[r²SCAN+SOC] Ag4TeO5 in I4/m, (001) surface, 7.8 Å film: calculated Eg = 0.51 eV